crystal  case  functional  remark  quadrupole interaction constant C_Q of the ⁷¹Ga nucleus [MHz]  η (EFG)
low-density a-InGaZnO4 (ρ = 4.75 g/cm³)  Ga atom (neighbours O at 1.95, 1.99 and 2.02 Å; H at 1.56 and 1.85 Å; nearest metal Ga at 2.94 Å; 1.56 Å from the defect) at an O vacancy holding two H (charge 0; as two H on metals; the missing O was bonded to 1 Ga and 2 Zn; nearest metals Ga at 1.8 Å, Zn at 2.0 Å, Zn at 2.8 Å, In at 2.9 Å and Ga at 3.7 Å)  HSE06 on r2SCAN geometries  such values missed their lab check; a learned potential made the glass  -38.8  0.85